At the r2SCAN level, a substitutional Cl impurity at the O site (Cl_O) in β-gallia (4i site, CN = 3 (Ga), mean d = 1.91 Å) shows a nearest-neighbor Cl-Ga distance (charge state +1) of 2.32 Å and a Cl off-site displacement, q = +1 of 0.38 Å.